## hydroxylated monoclinic ZrO2 (-111) facet with 4.5 μ-OH groups per nm², Br atom (bonded to Hf; one of 2 alike) of intact adsorbed HfBr4, coverage 0.75 per nm²
r²SCAN+rVV10 results
remark: a bond of the surface opens
bonded Br–Hf distance: 2.54 angstrom
vertical distance above the highest heavy atom of the adsorbate-free surface: 3.8 angstrom